Simulation summary

r2SCAN gives IrBiS (space group P213) an atomic volume of 19.7 Å^3/atom. r2SCAN gives Rb4MgP2 (space group R-3m) a cell length a of 6.005 Å, a lattice parameter c of 27.70 Å, a D_calc of 2.466 g/cc and a mean nearest-neighbour distance of 3.004 Å. HSE06 predicts that VNbMoP3 (space group R3) ((0001) biaxial strain, ε = -0.8%) (remark: without LO-TO splitting) has a highest-frequency Γ mode without LO–TO splitting of 429 1/cm. optB88-vdW gives MgTiIrZn (space group F-43m) a density of states within about 0.2 eV of the Fermi energy of 0.788 states/eV per atom and an average Fermi velocity of 3.114 10⁵ m/s. HSE06 gives Y3NbRu4 (space group P4/mmm) an enthalpy of formation of -0.48 eV per atom. r2SCAN+SOC predicts that kotulskite (palladium monotelluride) (-2.25% strain along [0001], no Poisson relaxation) has a density of states within about 0.2 eV of the Fermi energy of 0.517 states/eV per atom, an average Fermi velocity of 5.455 10⁵ m/s, a ΔE vs. the undeformed cell of 5.379 meV/atom and a uniaxial tensile stress (negative in compression) of -3.643 GPa. PBEsol predicts that MgLa3Y2 (space group P4/mmm) (-0.75% uniaxial strain along [110]) has an atomic volume of 31.8 Å^3/atom. r2SCAN+SOC gives K2MoF5 (space group P4/mmm) (remark: not the ground state; doubtful) an electron effective mass m* of 0.96 m₀.